We ran r²SCAN on the N-intercalated hcp Ru(0001) / hcp Ru(0001) junction at 7 N atoms per nm² (listed in order from bottom to top, close-packed rows aligned in plane) (remark: an idealized interface) and found that its mean Bader charge of the interlayer's N atoms is -1.11 e and its shortest N–Ru interatomic distance is 2.00 Å. We ran r²SCAN on an extra Cu atom in organosilicate glass (SiCOH) with one methyl group to each Si (charge 0, mean over cells' lowest sites) (remark: the glass is a bond-switching model) and found that its Bader charge of Cu is 0.64 e and its total magnetic moment is 1 μB. When an In atom (neighbours O at 2.07, 2.10, 2.12, 2.22, 2.33 and 2.40 Å; nearest metal Ga at 2.98 Å; 5.49 Å from the defect) at an O vacancy (charge +1; the missing O was bonded to 2 In and 1 Ga; nearest metals In at 2.0 Å, In at 3.0 Å, Ga at 3.1 Å, Ga at 3.2 Å and Ga at 3.3 Å) in In-Ga-O in the amorphous phase (In:Ga at. ratio 1:1) is calculated with r²SCAN (remark: not checked against measurements; a learned potential made the glass; this method's Ga and In couplings were 30 to 70% too small in two measured radicals; the isotropic part lacks core polarization; this form is never the stable one in HSE06), the ¹¹⁵In isotropic hyperfine coupling constant is 63.3 MHz, the ¹¹⁵In HFCC (smallest-magnitude principal component) is 61.7 MHz, the principal value of A(¹¹⁵In) with the second-largest magnitude is 62.1 MHz and the ¹¹⁵In HFCC (largest-magnitude principal component) is 66.2 MHz. We ran rev-vdW-DF2 on one oxygen atom incorporated on the silicon sublattice of CoSi2 at 3.8 Å below the Co/Si-terminated (110) face (off-site relaxation of O) and found that its O z-coordinate relative to the top atoms of the clean slab (positive towards vacuum) is -3.77 Å, its displacement Δr of O from its nominal lattice site is 1.12 Å, its nearest-neighbor O–Si distance is 1.68 Å, its nearest-neighbor O–Co distance is 1.93 Å, its Bader charge on O is -1.32 e and its maximal displacement magnitude among host atoms is 0.14 Å. When Ti solute at a Σ17 [001](410) symmetric tilt GB in fcc Cu (solute concentration at the boundary of 1 atom/0.79 nm²) is calculated with GGA-PBEsol (remark: only its sign in r2SCAN was checked against measurements), the effect of solute on work of separation, per solute atom, Rice-Wang (positive = cohesion-enhancing, negative = embrittling), without solute rearrangement to other surface sites is 1.08 eV. When asymmetric coincidence-site-lattice GB in bcc Mo, Σ = 75, 52.2°, (3 -4 0)/(2 -11 10), with S interstitial (site no. 2 of 93 in order of increasing energy from a machine-learning potential, 0.67 solutes per nm²) is calculated with r²SCAN, the shortest S–Mo interatomic distance is 2.32 Å, the Bader charge of the S solute is -1.26 e and the Voronoi atomic volume at the sulfur solute is 13.3 Å³. When Cr incorporated on the Ga sublattice (CrGa) in indium gallium zinc oxide (P2/m) (cation-ordered structure, lowest-energy configuration for each charge state) is calculated with HSE (remark: the supercell may bias an open shell's anisotropy; not checked against measurements), the change in defect formation energy at -1.5% volumetric strain under hydrostatic deformation, charge state 0 is 11 meV, the change in defect formation energy at +1.5% volumetric strain under hydrostatic deformation, charge state 0 is -12 meV, the formation energy at -2% (001) biaxial strain relative to the unstrained crystal, q = 0 is 89 meV, the formation energy at +2% (001) biaxial strain relative to the unstrained crystal, q = 0 is -68 meV, the strain-induced shift in formation energy for charge state q = 0, uniaxial stress along [100], ε = -1% is -19 meV and the strain-induced shift in formation energy for charge state q = 0, uniaxial stress along [100], ε = +1% is 18 meV. We ran ωB97X-D3(BJ) on the gas-phase ligand-exchange TS for AlH(CH3)2 + BCl3 → AlH(CH3)Cl + BCl2CH3 (on the singlet surface) and found that its interatomic distance R(Al-C) of the cleaving bond is 2.00 Å, its MBO(Al–C) for the breaking bond is 0.89, its interatomic distance R(B-Cl) of the cleaving bond is 1.82 Å, its MBO(B–Cl) for the breaking bond is 1.03, its incipient Al–Cl bond distance is 2.46 Å and its Mayer bond order (MBO) of the Al–Cl bond being formed is 0.37. We ran PBEsol ΔSCF on r²SCAN+rVV10 geometries on a C atom (in C9H16HfN2; bonded to 3 H and N; one of 3 alike) of the adsorbed product of the step O-Hf(C5H5)(NMe2)2* + H → O-Hf(C5H5)(NMe2)(NMeCH2)* + H2 (earlier: HfCp(NMe2)3 binds at O-H and loses NMe2 as HNMe2) on (101) surface of α-cristobalite SiO2 with a single-silanol density of 4.9 nm⁻² (θ = 0.61 nm⁻²) (remark: not checked against measurements; the product may have lower forms) and found that its ΔE_B(C 1s) relative to C bound to one N and 3 H in gaseous (C5H5)Hf[N(CH3)2]3 is 0.31 eV. When mode I cleavage on (-201) in gallium sesquioxide (C2/m) (prototype: β-Ga2O3, cell: b < c < a, beta = 104°, cut: corrugated, interlock: 0.03 Å, termination: Ga/Ga) is calculated with r²SCAN (remark: this cut was chosen for its relaxed work, and a flat one may break fewer bonds), the areal density of broken bonds is 26.7 per nm². We ran PBE0-D3(BJ)/SMD//B3LYP-D4 on the aqueous cleavage of the In-As bond of In(OH)2(H2O)-AsH2 (a cluster model of InAs) by acetic acid (3 further explicit waters, etchant at 1 mol/L, a path on which the metal first binds the new group) (remark: this method missed its lab check; includes the metal's uptake of water; the metal may hold too few waters) and found that its complexation free energy at 25 °C (reactant complex minus separated reactants) is -25.7 kJ/mol, its G(TS1) − G(separated reactants) for In–O formation at 25 °C is -9.0 kJ/mol, its ΔG of the first intermediate (bond unbroken, new non-aqua ligand on the metal) vs. separated reactants at 25 °C is -35.7 kJ/mol, its relative Gibbs energy of TS2 (In-O formation and H transfer, 25 °C, separated reactants = 0) is 47.4 kJ/mol, its ΔG(IM2) relative to isolated reactants (bond unbroken, new metal-bound group other than H₂O, T = 25 °C) is 10.6 kJ/mol and its TS3 free energy vs. free reactants (In-O bond rupture, 25 °C) is 41.4 kJ/mol. We ran ωB97M-V//ωB97X-D3(BJ) on the gas-phase dissociation MgCl(OEt)⁺ → MgCl⁺ + OEt (remark: not checked against measurements; a structure keeps a stray imaginary mode) and found that its ΔE_diss(0 K) is 2.40 eV. When a single gas-phase pair of neutral Mg and Ag atoms (lowest state found, φ defined by V(r) = (Z_1Z_2e²/4πε_0r)φ(r)) is calculated with scalar-relativistic r²SCAN (remark: not checked against measurements), the V(r)/[Z₁Z₂e²/(4πε₀r)] at a separation of 1.8 Å is 0.000499, the V(r)/[Z₁Z₂e²/(4πε₀r)] at a separation of 2 Å is 6.46e-05, the V(r)/[Z₁Z₂e²/(4πε₀r)] at a separation of 2.2 Å is -0.000170 and the V(r)/[Z₁Z₂e²/(4πε₀r)] at a separation of 2.4 Å is -0.000285. We ran PBE0-D3(BJ)//ωB97X-D3(BJ) on the gas-phase dissociative electron attachment e⁻ + MoMeF3 → MoMeF2 + F⁻ (remark: not checked against measurements) and found that its thermochemical threshold E_th(0 K) is 1.75 eV. When solid Si6O7Cl10 (SMILES Cl[Si]1(Cl)O[Si](Cl)(Cl)O[Si]2(Cl)O[Si](Cl)(Cl)O[Si](Cl)(Cl)O[Si](Cl)(O1)O2) (molecular crystal, space group P21/m, 2 formula units per primitive cell) is calculated with rev-vdW-DF2 (remark: this method missed its lab check on differences between like compounds; this functional's sublimation energies depend on the pseudopotentials), the static energy of sublimation ΔE_sub, phonons and molecular vibrations excluded is 143.5 kJ/mol, the sublimation enthalpy at 298 K from the static energy with a −2RT correction is 138.5 kJ/mol, the cohesive energy of the crystal relative to unrelaxed molecules is 149.7 kJ/mol and the monomer relaxation energy E(optimized) − E(crystal geometry) is -6.2 kJ/mol. When dissociative electron attachment to gas-phase IrO2(OH) producing IrO2⁻ and OH is calculated with r²SCAN-D4//ωB97X-D3(BJ) (remark: not checked against measurements), the thermochemical threshold E_th(0 K) is 0.36 eV.